DFT results

| formula | symmetry | system | functional | remark | result |
|---|---|---|---|---|---|
| −2% strained Ir(111) at 300 °C | - | - | RPBE harmonic vibrations | - | C–O stretch frequency of on-top CO 2050 cm^-1 |
| Ni$_6$Ge$_6$H | Cm | without spin polarization | r2SCAN | - | volume 13 Å3/atom |
| TaC/HfO$_2$ (2.4 nm)/SiO$_2$ (0.7 nm) with 2 C and 1 N in the oxygen plane | - | - | Our DFT code (LDA) | - | threshold voltage V$_{th}$ 0.437 V; channel charge density 3.39 10¹²/cm²; effective work function 4.65 eV; work of separation W$_{sep}$ 8.92 J/m^2 |
| beryllium-doped GaP with a dopant concentration of 10^18.95 cm⁻³, grown at 1000 °C and anion share 0.55 | - | - | Our DFT code (r²SCAN) | in holes, at the solubility limit | log10 of the maximum achievable doping in cm⁻³ 20.19 |
| Cu on Ga in CHA-type silica with 3 Ge | - | - | Our DFT code (PBE-D4) | - | E$_b$(CO) 147 kJ/mol; E$_b$(N$_2$) 67.9 kJ/mol; E$_b$(CO$_2$) 41.6 kJ/mol; PLD 3.1 angstrom |
| CoFe$_2$Se$_4$ | C2/m | - | r2SCAN | - | volume 20 Å3/atom |
| (0001) GaAlPSe surface | R$\bar{3}$m | - | HSE06, with the vacuum from r²SCAN+rVV10 | - | E$_{vac}$ − E$_{VBM}$ (HSE06) 4.98 eV; electron affinity χ calculated with HSE06 3.35 eV |
| Tc$_3$As$_7$ | Im$\bar{3}$m | - | r2SCAN | - | volume 17 Å3/atom |
| Co$_3$ film on iridium with a capping layer of Cu$_1$ | - | - | Quantum ESPRESSO (ultrasoft) | - | workfunction 4.67 eV; W$_{sep}$ of the cap 3.46 J/m^2 |
| lithium-doped ZnTe with a dopant concentration of 10^17.62 cm⁻³, grown at 1000 °C and anion share 0.31 | - | - | VASP (PBEsol) | - | common logarithm of the number of holes per cubic centimeter 18.63; decimal logarithm of the solubility in atoms per cubic centimetre 21.09; μ − μ$_{sat}$ -0.934 eV |
| (01$\bar{1}$2) SnAs$_2$O$_7$ surface | R$\bar{3}$ | - | band alignment in G0W0 (on r²SCAN's bands) | - | G0W0 ionization potential 10.17 eV; depth of the G0W0 conduction band minimum below the vacuum level at the most stable surface 4.29 eV |
| cubic double perovskite Cs$_2$BiCuBr$_6$ | - | - | r²SCAN+rVV10 | - | magnetic moment 0.0 μ_B/atom |